According to r²SCAN, a Zn atom (bonded to 4 O; 2.63 Å from the defect) at interstitial H (charge -1; as a hydroxyl; nearest metals Zn at 2.4 Å, In at 2.5 Å, Zn at 2.6 Å, Zn at 3.0 Å and In at 3.0 Å) in amorphous phase of In-Ga-Zn-O with 2:1:2 cation stoichiometry (remark: such values missed their lab check; a learned potential made the glass; it may ionize in a larger cell; metals trap two of the electrons, and in HSE06 such forms are almost never as stable as charge +1; includes a lasting rearrangement of the glass) has a ⁶⁷Zn quadrupole coupling constant (C_Q) of 21.6 MHz and a quadrupolar asymmetry of 0.66.

At the BEEF-vdW on rev-vdW-DF2 geometries level, an ordered monolayer of the sulfonic acid C18H38O3S (R-SO3H → RSO3* + H*, R = octadecyl, H* on a surface anion) on bare β-Ga2O3(010) (4.37 molecules per nm², 3 per cell) (remark: not checked against measurements; the uncoated surface has a lower, rebuilt form) shows a grafting energy per molecule from the vapour onto the ungrafted surface (favourable when negative) of -3.48 eV.

At the r²SCAN level, a C–vacancy defect pair (C_Si–V_N) in β-Si3N4 (on the N site with 3 Si neighbours at a mean 1.74 Å, net spin 1 μB at charge 0 and 0 μB at charge -1, in a metastable form at charge 0) (remark: such energies were too low in their lab check) shows a photon energy of vertical emission on electron capture at charge 0, if radiative of 1.07 eV, a vertical optical ionization energy, electron to the conduction band, initial charge state -1 of 3.21 eV, a vertical luminescence energy for valence-band hole capture, initial defect charge -1 of 1.78 eV and a vertical photoionisation energy for hole release from charge state 0 of 3.92 eV.

At the HSE06 on r2SCAN geometries level, the recoil ejection of S from the surface of GaAs(100)-(2×2), ending in As-S pairs (kick along the outward normal to the S atom, which has 2 S-Ga and 1 S-As bonds to the surface and lies 0.35 Å below the highest atom, 1.28 nm² cell at 0 K) (remark: not checked against measurements) shows a ΔE for removal of neutral S to infinity (all atoms frozen) of 5.91 eV.

According to HSE06 on r2SCAN geometries, an O atom (bonded to 3 Ga; 3.99 Å from the defect) at interstitial H (charge +1; as a hydroxyl; nearest metals Ga at 2.5 Å, Ga at 2.6 Å, In at 2.8 Å, Ga at 2.8 Å and In at 2.9 Å) in amorphous In-Ga oxide (In:Ga = 1:5) (remark: such values missed their lab check; a learned potential made the glass) has a ¹⁷O quadrupolar coupling constant C_Q of 6.83 MHz.

According to r²SCAN, R3m InGaZnO4 with S substituted for 1.56% of the O atoms (7.7×10²⁰ cm⁻³) (crystal with Ga and Zn in separate layers, periodic array of neutral dopants, site beside 1 Ga and 3 Zn, at the undoped r2SCAN lattice, a competing form, moved to the site beside 1 Zn and 3 In, site symmetry 3m) (remark: not checked against measurements) has an energy above the ground-state defect configuration with 3m site symmetry of 0.23 eV, an interatomic distance from S averaged over its first nearest neighbors (1NN) of 2.381 Å, a min. NN distance of S of 2.181 Å, a maximum S–ligand bond length of 2.448 Å and a S off-center displacement of 0.22 Å.

According to BEEF-vdW on rescaled rev-vdW-DF2 geometries, a layer of N adatoms on Al/Ir-terminated IrAl(110) (5.9 N atoms/nm²) (remark: the same calculation in rev-vdW-DF2 missed its lab check on pure metals; the layer reconstructs the surface, and other reconstructions may be lower; metastable, as a structure with two adatoms bonded lies lower) has a mean E_ads per N from NH3(g) with release of 3/2 H2(g), negative for exothermic adsorption of 1.34 eV.

According to HSE, interstitial W (W_i) in m-HfO2 (net spin 0 μB at charge 0 and 1 μB at charge -1) (remark: the spin is unsure; a lower electronic state was found; such energies were too low in their lab check) has a vertical optical ionization energy, electron to the conduction band, initial charge state -1 of 1.69 eV.

According to PBEsol ΔSCF on r2SCAN+rVV10 geometries, a Cl atom (in Cl4W; bonded to W) of the adsorbed product of the step WCl5 → WCl4* + Cl* on clean (111) surface of iridium (coverage 0.98 per nm²) (remark: its lab check passed, but had no case like this; the product may have lower forms) has a BE(Cl 2p3/2) relative to the Fermi edge with single-line experimental calibration of 198.29 eV.

According to r²SCAN, F interstitial at the C-core 90° Shockley partial dislocation in SiC [F-43m, cubic] (Burgers vector 1/6⟨112⟩, line along ⟨110⟩, glide plane (111), core structure: glide set, with the double-period reconstruction, one defect per 12.3 Å of line) (remark: not checked against measurements) has a charge transition level ε(+1/0) at the dislocation core, relative to the bulk VBM of 0.66 eV, a charge transition level ε(0/-1) at the dislocation core, relative to the bulk VBM of 1.55 eV and a bulk defect level (+1/-1) above Ev of 0.71 eV.

At the r2SCAN+rVV10 level, an I atom (bonded to Ti of the surface) of reacted SiH2I2 (split into FH2ISi (with F from the slab, with no bond to the surface) and I (on Ti)) on fluorinated anatase TiO2(101), with 5.2 terminal F and 5.2 bridging F per nm² (coverage 0.86 per nm²) (remark: other products may be lower) shows an I–Ti(surf) bond length of 2.58 Å and a z − z(top heavy atom of the adsorbate-free surface) of 0.8 Å.

According to HSE, As on Ga's site near the interface of Al2O3 on In0.5Ga0.5As(110) (0.9 Å into the In0.5Ga0.5As from interface 2, the lower (110) face of In0.5Ga0.5As against Al2O3, at a site bonded to 3 As + 1 O) (remark: one site in one model; this method missed its lab check) has an isotropic hyperfine coupling constant A_iso of the 75As nucleus with the most spin density, charge state -1 of 50.8 MHz.

According to LAK on r2SCAN geometries, an O atom (neighbours In at 2.02 Å (which has 5 O), In at 2.05 Å (5 O), Zn at 2.09 Å (5 O), Zn at 2.33 Å (5 O); 2.54 Å from the defect) at an O vacancy (charge +2; the missing O was bonded to 3 In and 1 Zn; nearest metals Zn at 1.8 Å, In at 2.5 Å, In at 2.7 Å, In at 2.7 Å and Zn at 3.0 Å) in a-InZnO (In:Zn = 1:1) (remark: such values missed their lab check; a learned potential made the glass; includes a lasting rearrangement of the glass) has a ¹⁷O quadrupolar coupling constant C_Q of 2.46 MHz and a quadrupolar asymmetry of 0.71.

According to transition-state theory on PBEsol, a lone Au adatom on stepped Rh(111) at the B step (triangular microfacet) (remark: the same calculation in r2SCAN+rVV10 missed its lab check on barriers; the prefactor is assumed, and may be tenfold off) has an exchange rate per path for step descent at 25 °C of 0.039 s⁻¹, an exchange rate per path for step descent at 100 °C of 20 s⁻¹, an exchange rate per path for step descent at 250 °C of 24000 s⁻¹ and an exchange rate per path for step descent at 400 °C of 1.2e+06 s⁻¹.

At the r2SCAN ΔSCF on HSE06 geometries level, an added N atom (bonded to 1 Ga at 1.87 Å and 2 Hf at 1.98 to 2.06 Å; 0.8 Å into the amorphous HfO2 from the interface) at an O vacancy with 2 N in place of 2 O beside it (charge 0; 0.2 Å into the amorphous InGa3Zn2O8 from the interface) in a stack of bilayer of a-HfO2 on top of a-InGa3Zn2O8 (remark: atoms' shifts narrowly missed their lab check; one small model of the interface; includes a wider rearrangement of the stack; atoms move off their sites) shows a core-level N 1s binding energy (on a scale that puts the mean O 1s line of the amorphous HfO2 at 531 eV, calibrated to one measured line of each element) of 396.51 eV.

At the r2SCAN+rVV10 level, the band of the C-H stretch of CH bonded to two C and Ru (5 modes per cell) at the reacting site after the step RuCp2 → Ru(C5H5)* + C5H5* on clean (110) surface of tantalum (1.2 nm² cell) (remark: such values missed their lab check in r2SCAN+rVV10; the product may have lower forms) shows a harmonic vibrational frequency (intensity-weighted average) of 3230 cm-1, a fundamental frequency in the Morse oscillator model of 3105 cm-1 and a harmonic freq. (deuterated, H → D) of 2402 cm-1.

According to r²SCAN, the 12 O atoms (those within 4 Å of the defect) at an O vacancy holding one H (charge +1; as H on metal; the missing O was bonded to 3 Ga; nearest metals Ga at 1.6 Å, Ga at 2.2 Å, Ga at 2.7 Å, Zn at 3.2 Å and Ga at 3.5 Å) in a-GaZnO (Ga:Zn = 2:1) (remark: not checked against measurements; a learned potential made the glass; without the cell's charged background, about 0.2 eV higher per unit of positive charge) has an average initial-state O 1s core-level binding energy shift relative to the same atoms in the defect-free structure of -0.08 eV.

At the HSE level, Hf on Al's site next to Sc on Al's site in wurtzite AlN [P63mc] (charge 0, spin 1/2, about C1 symmetry, nucleus: Al with 4 N at 1.84 to 1.91 Å, 3.14 Å from the atom with the most spin) (remark: the isotropic part lacks core polarization) shows a smallest-magnitude principal component of A(²⁷Al) of 15.7 MHz, an intermediate-magnitude principal value of the ²⁷Al hyperfine tensor of 16.2 MHz and a largest-magnitude principal component of A(²⁷Al) of 18.4 MHz.

According to CCSD(T)//ωB97X-D3(BJ), the gas-phase ligand-exchange reaction Ti(CH3)3Br + Al(CH3)3 → Ti(CH3)4 + Al(CH3)2Br (remark: not checked against measurements) has a reaction enthalpy ΔHr (298 K) of 36.0 kJ mol⁻¹.

At the r2SCAN-D4/SMD//B3LYP-D4 with no outer waters level, the aqueous conversion of [WO2(C2H4NO2)(OH)2]⁻ (distorted octahedral, singlet, ligand bound by 1 O on N and 1 carbonyl O, protonated at amide N) to [WO2(C2H3NO2)(OH)]⁻ (trigonal bipyramidal, singlet, ligand bound by 1 O on N and 1 carbonyl O) (balanced by liquid water; ligand, in any protonation state: acetohydroxamate) (remark: not checked against measurements) shows a standard ΔG at 25 °C of 12.3 kJ mol⁻¹.

At the HSE06+D3(BJ) level, the oxygen vacancy near the interface between amorphous Al2O3 and SnO(001) (1.5 Å into the amorphous Al2O3 from interface 2, at a site bonded to 3 Al) (remark: one site in one model) shows a total spin magnetization in charge state +1 of 1 μ_B, a shortest Al···Al separation across the vacancy, charge state +1 of 3.12 Å and a largest local magnetic moment by Hirshfeld analysis, on Al, charge state +1 of 0.30 μ_B.

According to r²SCAN, an O atom (bonded to 2 In and 2 Zn; 2.58 Å from the defect) at an O vacancy with one H 4.8 Å away (charge -1; as H on metal; the missing O was bonded to 1 In and 2 Zn; the metals nearest to the vacant site are In at 1.4 Å, Zn at 2.0 Å, Zn at 2.5 Å, Zn at 3.1 Å and Zn at 3.3 Å) in amorphous phase of In-Ga-Zn-O with 1:1:2 cation stoichiometry (remark: not checked against measurements; a learned potential made the glass; metals trap two of the electrons, and in HSE06 such forms are almost never as stable as charge +1; without the cell's charged background, about 0.2 eV higher per unit of positive charge; with the core hole its sign may differ) has an initial-state O 1s binding energy relative to the average for oxygen in the defect-free film of -0.39 eV and an initial-state oxygen 1s core-electron binding energy minus that of the same atom without the defect of -0.21 eV.

At the DFT-LDA level, Lu-doped antipolar orthorhombic Pbca ZrO2 with 6.25% Lu on the cation sites and 1.56% charge-compensating O vacancies on the O sites (clamped to the polar phase's (111) plane at +2% biaxial strain, in its own lowest orientation, one quasi-random Zr30Lu2O63 cell) (remark: not checked against measurements) shows a minimum pseudocubic lattice parameter of 5.046 Å, an intermediate-length cell edge in the pseudocubic setting of 5.095 Å and a longest pseudocubic axis of 5.248 Å.

At the HSE06 ΔSCF on r2SCAN+rVV10 geometries level, a surface O atom (bonded to H and Si, and to In of the adsorbate; donating an H bond to O; level with the adsorbate-free surface's top heavy atom) beside the adsorbed product of the step O-H* + InMe3 → O-InMe2* + CH4 on α-quartz SiO2(10-10) bearing 7.6 vicinal Si-OH per nm² (coverage 0.76 per nm²) (remark: its lab check passed, but had no case like this; the product may have lower forms) shows an O 1s binding energy (referenced to the vacuum level of the adsorbate-free surface, calibrated to one measured line) of 538.73 eV and an O 1s CLS relative to the substrate component of 0.64 eV.